DFT results

Within r2SCAN meta-GGA, the 119Sn Mössbauer spectrum of Ta4Nb3Sn in P4/mmm is found to have an isomer shift against CaSnO3 or SnO2 (Sn) of 1.32 mm/s, a quadrupole splitting (Sn) of -0.16 mm/s, a field gradient Vzz (Sn) of 1.89 ×10²¹ V/m² and a field gradient's asymmetry (Sn) of 0.00.
Within r2SCAN meta-GGA, Sc6SbAs2Te3 in C2/m, monoclinic is found to have a mean interband ε2 from 800 to 2500 nm of 10.
Within r2SCAN+rVV10, Rb2Y2US6 in C2/m, monoclinic is found to have a largest spin moment within a sphere of 1.90 μB.
Within r2SCAN meta-GGA, YIr6Ge4 in P-6m2, hexagonal is found to have an electrons per atom (filled shells, Y 4d) of 2.0, a band centre from the Fermi level (filled shells, Y 4d) of -3.21 eV, an electrons per atom (filled shells, Ir 5d) of 8.1, a band centre from the Fermi level (filled shells, Ir 5d) of -3.21 eV, an electrons per atom (filled shells, Ge 4s) of 1.3 and a band centre from the Fermi level (filled shells, Ge 4s) of -10.04 eV.
Mg30TiVO32 in P4/mmm, tetragonal was studied in r2SCAN+U, where its volume equals 9.4 Å³ per atom.
Ba3MnTi2O8 in P-3m1, trigonal was studied in HSE06 hybrid DFT, where its calculated least direct gap equals 4.59 eV.
Within r2SCAN meta-GGA, Ag3Al4 in I4mm is found to have a mean Bader basin volume (Ag) of 19.2 Å³ and a mean Bader basin volume (Al) of 14.3 Å³.
Within r2SCAN+rVV10, C11H10N4O3S2 in P-1 is found to have an electrons per atom (filled shells, C 2p) of 2.6, a band centre from the valence band top (filled shells, C 2p) of -5.21 eV, an electrons per atom (filled shells, H 1s) of 0.6, a band centre from the valence band top (filled shells, H 1s) of -5.04 eV, an electrons per atom (filled shells, O 2p) of 4.7 and a band centre from the valence band top (filled shells, O 2p) of -4.20 eV.
Within r2SCAN+rVV10, Ta4S9Br8 in I4mm, tetragonal is found to have a field gradient Vzz (Ta) of 8.95 ×10²¹ V/m², a field gradient's asymmetry (Ta) of 0.20, a quadrupole coupling size (Ta) of 686 MHz and a highest NQR line (Ta) of 146 MHz.
LaRhGa4Ge2 in P4/mmm, tetragonal was studied in r2SCAN meta-GGA, where its electrons per atom (filled shells, Ge 4p) equals 2.7 and its band centre from the Fermi level (filled shells, Ge 4p) equals -3.89 eV.
CaBi7Ti6O24 in P1, triclinic was studied in r2SCAN meta-GGA, where its other spins edge below the valence band top equals 0.44 eV and its other spins edge above the conduction band bottom equals 2.22 eV.
Hf4TaRu5 in P4/mmm was studied in r2SCAN meta-GGA, where its interband ε2 (3 eV) equals 19 and its interband ε2 (5 eV) equals 14.
ZrGe3 in Cmcm, orthorhombic was studied in r2SCAN meta-GGA, where its shear modulus equals 71.8 GPa, its Young's modulus equals 176 GPa, its Poisson ratio equals 0.23, its density equals 6.99 g/cm³, its hydrostatic bulk modulus equals 108 GPa and its universal anisotropy index equals 0.15.
Within r2SCAN meta-GGA, ErCu2Si2 in I4/mmm, tetragonal is found to have an interband ε2 (3 eV) of 15 and an interband ε2 (5 eV) of 9.8.
Ti2TaB6 in P6/mmm, hexagonal was studied in r2SCAN meta-GGA, where its quadrupole coupling size (Ta) equals 855 MHz, its highest NQR line (Ta) equals 183 MHz, its field gradient Vzz (B) equals 0.18 ×10²¹ V/m², its field gradient's asymmetry (B) equals 0.73, its quadrupole coupling size (B) equals 0.176 MHz and its highest NQR line (B) equals 0.095 MHz.
ZrTi3As2P2 in P3m1 was studied in r2SCAN meta-GGA, where its volume equals 17.0 Å³ per atom.